formula & space group & functional & remark & energy of mixing ΔE$_{mix}$ (reference states: Pd$_{2}$Au$_{2}$Zn and Pd$_{2}$Ag$_{2}$Zn, both in space group I4/mmm) [meV/atom] \\
\hline
Pd2AgAuZn & Cmcm & DFT-LDA & doubtful: it includes the strain energy of another functional's geometry & -17.55 \\